Within r2SCAN, La4Sc4Ge4CN (space group Cmmm) is found to have a lattice parameter a of 6.294 Å, a unit-cell parameter b of 16.00 Å, a c-axis lattice parameter of 6.294 Å, a volumetric mass density of 5.512 g/cc, an average nearest-neighbor distance ⟨d_NN⟩ of 2.561 Å and a shortest center-to-vertex distance in the Sc coordination polyhedron of 2.212 Å.
Pb4HgTe5 (space group I4/mmm) (+2% biaxial strain in the (001) plane) was studied in r2SCAN, where its atomic volume equals 34.9 Å³/atom.
Within HSE06, hexagonal CoNiPd2 (space group P-6m2, hexagonal) is found to have a calculated E_g of 0.00 eV.
Within SevenNet-0 (machine-learned potential), tetragonal Zn2GeSiP4 (space group I-4, tetragonal) (remark: without LO-TO splitting) is found to have a highest optical phonon frequency at Γ of 375 cm-1.
Within r2SCAN, monoclinic Cu2CdGeSe4 (space group C2, monoclinic) is found to have a volumetric mass density of 5.616 g/cc and an average nearest-neighbor distance ⟨d_NN⟩ of 2.437 Å. Measurements on Cu2CdGeSe4 (stannite, I-42m) find a density of 5.707 g/cm³ (300 K, X-ray).
rhombohedral LiH3N3C3Se3Cl (space group R3m, rhombohedral) (at 2 GPa) was studied in TASK, where its calculated E_g equals 1.47 eV.
tetragonal Cu2ZnPbS4 (space group I-42m, tetragonal) was studied in r2SCAN, where its volumetric mass density equals 5.310 g/cc, its average nearest-neighbor distance ⟨d_NN⟩ equals 2.340 Å, its lattice parameter a equals 5.508 Å, its c-axis lattice parameter equals 10.88 Å and its average distance from the Pb site to its 4 nearest neighbors equals 2.596 Å.
Within MACE-MPA-0 (machine-learned potential), CrRuP (space group Pnma) (remark: doubtful: it relaxed to a cell whose proportions differ from the given one's by over 8%) is found to have an atomic volume of 12.7 Å³/atom.